ωB97M-V/C-PCM//B3LYP-D4 run on Si-Si bond oxidation of Si(OH)3-Si(OH)3 (silicon cluster model) by HO2⁻ in aqueous solution, 3 further explicit waters, etchant at 1 mol/L, multistep oxidation (remark: this method missed its lab check) finished: Gibbs free energy barrier at 25 °C (largest rise from the reactants or any preceding minimum) = 22.9 kJ mol⁻¹, log10 of the Eyring rate constant per bond (s⁻¹) at 25 °C and 1 M etchant = 8.8
DD-PBE0 on HSE06 geometries run on m-ZrO2, Sr–Ta complex (Sr_Zr–Ta_Zr), charge -2, spin 1/2, about C1 symmetry, nucleus: Zr with 7 O at 2.06 to 2.27 Å, 3.42 Å from the atom with the most spin finished: net spin within the atom's Voronoi cell = 0.013 electrons
r2SCAN run on NbAl3 (space group I4/mmm) finished: average Bader charge of Nb = -0.59 e, average Bader charge of Al = 0.20 e
HSE06 run on an O vacancy with added 2 H near the interface of amorphous ZrO2 on amorphous Al2O3, 0.1 Å into the amorphous Al2O3 from interface 1 (remark: one site in one model) finished: net magnetic moment (spin only) in charge state 0 = 0.00 μB
rev-vdW-DF2 run on the reaction Pt(CH2CHCH2)(CH2CHCH)* → Pt(CH2CHCH2)* + CH2CHCH* on Pt(111) (remark: this method missed its lab check) finished: forward activation barrier from the adsorbed reactant = 0.34 eV
optB88-vdW//rev-vdW-DF2 run on SiHCl3* → SiHCl2* + Cl* on NiSi(111), Ni/Si termination, 1.9 OCH(CH3)CH2NMe2 per nm² precoverage, 1.54 nm² cell, dmap: 1-dimethylamino-2-propoxide (remark: the same calculation in rev-vdW-DF2 missed its lab check on clean surfaces' barriers; the layer has a lower arrangement that the search missed; any barrier to entering the layer is left out; the saddle is mainly another motion than the bond's breaking) finished: E_TS relative to the gas-phase reactant = -0.15 eV
r2SCAN run on amorphous 1:3:6 indium-gallium-zinc oxide, In atom (bonded to 5 O; 2.68 Å from the defect) at two interstitial H from a split H2 (charge 0; as one H on metal and a hydroxyl; the metals nearest to either H are Zn at 1.7 Å, Zn at 1.8 Å, Ga at 2.3 Å, Zn at 2.5 Å and In at 2.7 Å) (remark: not checked against measurements; a learned potential made the glass; with the core hole its sign may differ) finished: initial-state chemical shift of the In 1s binding energy from its mean in the defect-free film = -0.10 eV, change in the atom's initial-state In 1s binding energy on introducing the defect = 0.34 eV
PBE0-D3(BJ)/SMD//B3LYP-D4 with 12 explicit outer waters run on acid dissociation [Hg(C3H4N2)(H2O)5]²⁺ ⇌ [Hg(C3H4N2)(OH)(H2O)2]⁺ + 2 H2O + H⁺ in water, ligand, in any protonation state: imidazole (remark: the same calculation in ωB97M-V/SMD missed its lab check; the method's mean absolute error on like measurements is 2.2 log units) finished: acid ionization constant (pK_a) at 25 °C = -0.7
ωB97M-V//r²SCAN+rVV10 run on solid FeF3 (space group R-3c), etch reaction FeF3(s) + Hacac(g) → FeF2(acac)(g) + HF(g) (remark: only r2SCAN+rVV10 has a lab check's verdict) finished: ΔE_rxn per atom removed (overall reaction) = 1.89 eV
r2SCAN run on amorphous In-Zn oxide (In:Zn = 2:1), O atom (bonded to 4 In; 3.00 Å from the defect) at an O vacancy with one H 3.7 Å away (charge -1; as H on metal; the missing O was bonded to 1 In and 2 Zn; the metals nearest to the vacant site are Zn at 1.7 Å, In at 1.8 Å, Zn at 1.8 Å, Zn at 3.0 Å and In at 3.4 Å) (remark: such values missed their lab check; a learned potential made the glass; it may ionize in a larger cell; metals trap two of the electrons, and in HSE06 such forms are almost never as stable as charge +1) finished: ¹⁷O quadrupolar coupling constant C_Q = -2.05 MHz, quadrupole asymmetry parameter η = 0.84
RPBE ΔSCF on r²SCAN+rVV10 geometries run on clean Pd(111), C atom (in C2H5; bonded to 2 H and C, and to Pd of the surface; one of 2 alike) of reacted AlEt3 (split into C2H5Al (on Pd) and 2 × C2H5 (on Pd)), coverage 0.95 per nm² (remark: not checked against measurements; other products may be lower) finished: core-level C 1s binding-energy shift (relative to C bonded to 2 H, C and Al in gaseous AlEt3, after adding the adsorbate-free surface's work function) = -1.02 eV
r2SCAN run on oxygen vacancy near the HfSiO4/Si(001) interface, 7.1 Å into the amorphous HfSiO4 from interface 1, the upper (001) face of Si against HfSiO4, at a site bonded to 2 Hf + 1 Si, Fermi level at the VBM of Si, against O2 molecules (remark: one site in one model; not checked against measurements) finished: defect formation energy in charge state +1 = 6.41 eV, defect formation energy in charge state 0 = 6.33 eV